Calculated properties

| formula | space group | method | result |
|---|---|---|---|
| C<sub>14</sub>H<sub>8</sub>AuFeN<sub>7</sub> | #12 | r²SCAN+rVV10 | splitting of the top two valence bands 0.05 eV |
| RbNiPS<sub>4</sub> | #140 | r²SCAN+rVV10 shifted to the HSE06 gap | E<sub>onset</sub> (direct absorption, α = 1/μm) 3.32 eV; computed E<sub>onset</sub> − E<sub>g</sub> 0.43 eV; E<sub>onset</sub> (direct absorption, α = 10/μm) 3.48 eV; linear absorption coefficient (direct transitions, 589 nm) 0.00 per μm; theoretical maximum power conversion efficiency of a 0.5 μm thick solar cell from direct absorption 1.9 % |
| Ca-Cu-Al compound CaCuAl<sub>2</sub> | #63 | r2SCAN meta-GGA | V<sub>zz</sub> at the Ca nucleus -2.48 ×10²¹ V/m²; Ca quadrupolar asymmetry parameter η<sub>Q</sub> 0.95; absolute value of the nuclear quadrupole coupling constant of calcium 2.44 MHz; maximum calcium nuclear quadrupole resonance (NQR) frequency 0.473 MHz; V<sub>zz</sub> at the Cu nucleus -1.45 ×10²¹ V/m²; Cu quadrupolar asymmetry parameter η<sub>Q</sub> 0.53 |
| NH<sub>3</sub>SO<sub>3</sub> | #61 | r²SCAN+rVV10 | absolute value of the nuclear quadrupole coupling constant of sulfur 12.6 MHz; maximum sulfur nuclear quadrupole resonance (NQR) frequency 6.32 MHz |